Compound & Space group & Theory & K$_{0}$ [GPa] \\
\hline
Lu2Mn3Fe & R-3m & SevenNet-0 (machine-learned potential) & 101 \\
tetragonal Co$_{2}$PdPt$_{5}$ & #139 & EAM (force field) & 279 \\